MACE-MPA-0 (machine-learned potential) gives WSO₆ in Cmmm a volume of 12.5 Å³/atom.
PBEsol gives ZnN₆ in C2 (biaxially strained by +0.8% in the (010) plane) a volume of 14.1 Å³/atom.
WC predicts that MgV2ZrO6 in R3 (no spin) has a volume of 10.3 Å³/atom.
PET-OMat-S (machine-learned potential) gives Pt4PdNi7 in P-1 a volume of 12.9 Å³/atom.